DFT results

crystal  system  functional  remark  atomic s spin population ρ_s in the PAW sphere [electrons]  p contribution to the atom's net spin in its projector augmented-wave (PAW) sphere [electrons]  l = 2 spin population in the atom's PAW augmentation sphere [electrons]
low-density amorphous InGaZnO4 (5.24 g/cm³)  In atom (neighbours O at 2.05, 2.07, 2.11, 2.15 and 2.17 Å; nearest metal Zn at 3.05 Å; 3.72 Å from the defect) at interstitial H (charge 0; as H on metal; nearest metals Zn at 1.8 Å, In at 2.7 Å, In at 3.0 Å, Zn at 3.4 Å and Zn at 3.5 Å)  r2SCAN meta-GGA  a learned potential made the glass; this form is never the stable one in HSE06  -0.001  -0.001  0.001